First-principles data

## a-InGaZnO4 (low density, 5.53 g/cc), Zn atom (bonded to 3 O and 1 H; to 4 O without the defect; 1.76 Å from the defect) at an O vacancy holding two H (charge 0; as two H on metals; the missing O was bonded to 1 In and 2 Ga; nearest metals Ga at 1.6 Å, In at 2.2 Å, Ga at 2.5 Å, Zn at 2.9 Å and Ga at 3.6 Å)
HSE06 on r2SCAN geometries results
remark: such values missed their lab check; a learned potential made the glass; the sign means little, as η is near 1
zinc-67 quadrupolar coupling C_Q: -13.1 MHz

## amorphous mixed oxide of indium, gallium and zinc in the atomic proportions 1:1:2, Zn atom (neighbours O at 1.95, 2.00 and 2.03 Å; H at 1.69 Å; nearest metal In at 2.85 Å; 1.69 Å from the defect) at interstitial H (charge -1; as H on metal; nearest metals Zn at 1.7 Å, In at 1.9 Å, Ga at 2.9 Å, Zn at 3.4 Å and Zn at 3.5 Å)
HSE06 on r2SCAN geometries results
remark: such values missed their lab check; a learned potential made the glass; usually not the lowest form at this charge
zinc-67 quadrupolar coupling C_Q: 22.0 MHz
ηQ: 0.50

## amorphous mixed oxide of indium, gallium and zinc in the atomic proportions 1:1:4, Zn atom (neighbours O at 1.95, 1.96 and 2.00 Å; H at 1.58 Å; nearest metal Zn at 2.81 Å; 1.58 Å from the defect) at an O vacancy holding one H (charge -1; as H on metal; the missing O was bonded to 4 Zn; nearest metals Zn at 1.5 Å, Zn at 1.7 Å, In at 2.1 Å, Zn at 2.7 Å and Zn at 3.3 Å)
HSE06 on r2SCAN geometries results
remark: such values missed their lab check; a learned potential made the glass; it may ionize in a larger cell; metals trap two of the electrons, and in HSE06 such forms are almost never as stable as charge +1; the sign means little, as η is near 1
zinc-67 quadrupolar coupling C_Q: -14.9 MHz
ηQ: 0.97

## amorphous In-Zn oxide (In:Zn = 1:1), Zn atom (bonded to 3 O; to 4 O without the defect; 1.59 Å from the defect) at an O vacancy (charge 0; the missing O was bonded to 2 In and 2 Zn; nearest metals Zn at 1.6 Å, In at 2.0 Å, Zn at 2.1 Å, In at 2.3 Å and Zn at 3.4 Å)
HSE06 on r2SCAN geometries results
remark: such values missed their lab check; a learned potential made the glass; it may ionize in a larger cell
zinc-67 quadrupolar coupling C_Q: 20.5 MHz

## amorphous mixed oxide of indium, gallium and zinc in the atomic proportions 2:2:1, Zn atom (bonded to 5 O; 2.46 Å from the defect) at interstitial H (charge -1; as a hydroxyl; nearest metals Zn at 2.5 Å, Ga at 2.5 Å, In at 2.7 Å, Ga at 2.8 Å and Ga at 2.8 Å)
HSE06 on r2SCAN geometries results
remark: such values missed their lab check; a learned potential made the glass; metals trap two of the electrons, and in HSE06 such forms are almost never as stable as charge +1
zinc-67 quadrupolar coupling C_Q: 15.4 MHz

## amorphous mixed oxide of indium, gallium and zinc in the atomic proportions 5:1:3, Zn atom (bonded to 5 O at 1.99 to 2.14 Å), quenched, defect-free, sample ID 3
LAK on r2SCAN geometries results
remark: such values missed their lab check; a learned potential made the glass
zinc-67 quadrupolar coupling C_Q: 17.2 MHz

## amorphous indium-zinc oxide (1:3 In:Zn), Zn atom (bonded to 4 O; to 5 O without the defect; 2.49 Å from the defect) at an O vacancy (charge +2; the missing O was bonded to 2 In and 2 Zn; nearest metals In at 2.2 Å, Zn at 2.5 Å, Zn at 2.5 Å, In at 2.7 Å and In at 3.2 Å)
HSE06 on r2SCAN geometries results
remark: such values missed their lab check; a learned potential made the glass
zinc-67 quadrupolar coupling C_Q: 57.2 MHz

## amorphous mixed oxide of indium, gallium and zinc in the atomic proportions 1:3:6, Zn atom (with a share of the trapped electrons; neighbours O at 1.92, 2.17 and 2.19 Å; nearest metal Ga at 2.45 Å; 1.56 Å from the defect) at an O vacancy (charge 0; the missing O was bonded to 1 Ga and 2 Zn; nearest metals Zn at 1.6 Å, Ga at 1.6 Å, Zn at 2.2 Å, Zn at 2.6 Å and Ga at 3.3 Å)
LAK on r2SCAN geometries results
remark: such values missed their lab check; a learned potential made the glass
zinc-67 quadrupolar coupling C_Q: -28.6 MHz
ηQ: 0.83